First-principles data

TiN(111), with a full layer of NH in the places of the next N, C atom (bonded to 3 F and C; C-F 1.34 to 1.37 Å, C-C 1.49 Å) of intact adsorbed hexafluoroacetylacetone (enol), coverage 1.08 per nm² by r2SCAN ΔSCF on r2SCAN+rVV10 geometries (remark: not checked against measurements; an idealized termination; a bond of the surface opens) → core-level C 1s binding-energy shift (relative to C bonded to 3 F and C in gaseous Hhfac, 1.32, 1.34, 1.35 and 1.54 Å from its heavy neighbours, after adding the adsorbate-free surface's work function) -3.83 eV, initial-state part of the C 1s shift (relative to C bonded to 3 F and C in gaseous Hhfac, 1.32, 1.34, 1.35 and 1.54 Å from its heavy neighbours, after adding the adsorbate-free surface's work function) -2.05 eV, final-state (screening) part of the C 1s shift (relative to C bonded to 3 F and C in gaseous Hhfac, 1.32, 1.34, 1.35 and 1.54 Å from its heavy neighbours, after adding the adsorbate-free surface's work function) -1.78 eV
Ir(111), with a quarter layer of O in fcc hollows (2×2), C atom (bonded to 3 H and C; one of 2 alike) of intact adsorbed HNEt2, coverage 0.98 per nm² by RPBE ΔSCF on r2SCAN+rVV10 geometries (remark: not checked against measurements) → core-level C 1s binding-energy shift (relative to C bonded to 3 H and C in gaseous HNEt2, after adding the adsorbate-free surface's work function) -0.54 eV
Ru(0001) surface with a monolayer of hydrogen adsorbed at fcc hollow sites, C atom (in a molecule with no bond to the surface; bonded to 2 H, C and Al; one of 3 alike) of intact adsorbed AlEt3, θ = 0.99 nm⁻² by r2SCAN ΔSCF on r2SCAN+rVV10 geometries (remark: not checked against measurements) → core-level C 1s binding-energy shift (relative to C bonded to 2 H, C and Al in gaseous AlEt3, after adding the adsorbate-free surface's work function) -1.57 eV, initial-state part of the C 1s shift (relative to C bonded to 2 H, C and Al in gaseous AlEt3, after adding the adsorbate-free surface's work function) 0.00 eV, final-state (screening) part of the C 1s shift (relative to C bonded to 2 H, C and Al in gaseous AlEt3, after adding the adsorbate-free surface's work function) -1.57 eV
adsorbate-free 4H-SiC(112̄0) surface, C atom (in C5H7O2; bonded to H and 2 C, and to C of the surface) of reacted acetylacetone (enol) (split into C5H7O2 (on C and Si) and H (on C)), θ = 0.93 nm⁻² by r2SCAN ΔSCF on r2SCAN+rVV10 geometries (remark: not checked against measurements; other products may be lower) → core-level C 1s binding-energy shift (relative to C bonded to H and 2 C in gaseous Hacac) -0.39 eV, initial-state part of the C 1s shift (relative to C bonded to H and 2 C in gaseous Hacac) 1.44 eV, final-state (screening) part of the C 1s shift (relative to C bonded to H and 2 C in gaseous Hacac) -1.83 eV
hydroxylated α-Al2O3(0001), with 15.3 bridging OH per nm², C atom (in C13H17HfO; bonded to H, 2 C and Hf; C-C 1.45 to 1.46 Å, C-Hf 2.49 Å) of the adsorbed product of the step O-H* + Hf(MeCp)2Me(OMe) → O-Hf(MeCp)2(OMe)* + CH4, coverage 0.73 per nm² by PBEsol ΔSCF on r2SCAN+rVV10 geometries (remark: not checked against measurements; the product may have lower forms) → core-level C 1s binding-energy shift (relative to C bonded to H, 2 C and Hf in gaseous Hf(MeCp)2Me(OMe), a mean over 4 such atoms) -2.76 eV
p(2×2) asymmetric-dimer phase of clean Si₀.₅Ge₀.₅(100), C atom (in CH3; bonded to 3 H, and to Ge of the surface) of reacted InMe3 (split into CH3In (on Ge and Si), CH3 (on Ge) and CH3 (on Si)), θ = 0.82 nm⁻² by r2SCAN ΔSCF on r2SCAN+rVV10 geometries (remark: not checked against measurements; one random arrangement of the alloy; other products may be lower) → core-level C 1s binding-energy shift (relative to C bonded to 3 H and In in gaseous InMe3) -0.33 eV, initial-state part of the C 1s shift (relative to C bonded to 3 H and In in gaseous InMe3) 1.42 eV, final-state (screening) part of the C 1s shift (relative to C bonded to 3 H and In in gaseous InMe3) -1.75 eV
OH- and H-passivated Si(100)-2×1 (one of each per dimer, OH lining one side of the row and H the other), C atom (in CH2; bonded to 2 H, and to 2 Si of the surface) of reacted CH2 (inserted into a surface Si-Si bond), θ = 0.85 nm⁻² by r2SCAN ΔSCF on r2SCAN+rVV10 geometries (remark: not checked against measurements; the surface is metastable, as it has a lower form; other products may be lower) → core-level C 1s binding-energy shift (relative to C bonded to 4 H in gaseous CH4) -2.77 eV, initial-state part of the C 1s shift (relative to C bonded to 4 H in gaseous CH4) 0.56 eV, final-state (screening) part of the C 1s shift (relative to C bonded to 4 H in gaseous CH4) -3.33 eV
Mo(110), with half a layer of O in threefold hollows (2×1), C atom (bonded to O and Ru, and to 3 Mo of the surface; one of 2 alike) of intact adsorbed tricarbonyl(1,3-cyclohexadiene)ruthenium, coverage 0.89 per nm² by r2SCAN ΔSCF on r2SCAN+rVV10 geometries (remark: not checked against measurements; a bond of the surface opens) → core-level C 1s binding-energy shift (relative to C bonded to O and Ru in gaseous Ru(chd)(CO)3, after adding the adsorbate-free surface's work function) -3.27 eV, initial-state part of the C 1s shift (relative to C bonded to O and Ru in gaseous Ru(chd)(CO)3, after adding the adsorbate-free surface's work function) 0.22 eV, final-state (screening) part of the C 1s shift (relative to C bonded to O and Ru in gaseous Ru(chd)(CO)3, after adding the adsorbate-free surface's work function) -3.49 eV
bare monoclinic-phase ZrO₂ (1̄11) substrate, C atom (in C9H24HfN3; bonded to 3 H and N; one of 3 alike) of the adsorbed product of the step Hf(NEtMe)4 → Hf(NEtMe)3* + NEtMe*, θ = 0.75 nm⁻² by HSE06 ΔSCF on r2SCAN+rVV10 geometries (remark: not checked against measurements; the product may have lower forms) → core-level C 1s binding-energy shift (relative to C bonded to 3 H and N in gaseous Hf(NEtMe)4, a mean over 4 such atoms) -0.21 eV
a-HfO₂ with OH coverage of 6.7 nm⁻², C atom (bonded to 2 H and O, and to O of the surface) of intact adsorbed HCHO, θ = 0.84 nm⁻² by HSE06 ΔSCF on r2SCAN+rVV10 geometries (remark: not checked against measurements; one small patch, and a learned potential made the glass; at best metastable, as a reacted form is lower; a bond of the surface opens) → core-level C 1s binding-energy shift (relative to C bonded to 2 H and O in gaseous HCHO) -1.46 eV
clean InP(110), C atom (bonded to 3 H and Si; one of 6 alike) of intact adsorbed SiMe3(NHSiMe3), θ = 0.68 nm⁻² by HSE06 ΔSCF on r2SCAN+rVV10 geometries (remark: not checked against measurements) → core-level C 1s binding-energy shift (relative to C bonded to 3 H and Si in gaseous SiMe3(NHSiMe3)) 0.02 eV
bixbyite-phase In₂O₃ (111) surface after fluorination (3.4 × 10¹⁴ bridging F atoms/cm²), C atom (in C5H7O2; bonded to O and 2 C; one of 2 alike) of reacted acetylacetone (enol) (split into C5H7O2 (on In) and H (on O)), θ = 0.56 nm⁻² by PBEsol ΔSCF on r2SCAN+rVV10 geometries (remark: not checked against measurements; other products may be lower) → core-level C 1s binding-energy shift (relative to C bonded to O and 2 C in gaseous Hacac, C-O 1.25 Å, C-C 1.43 to 1.50 Å) -0.61 eV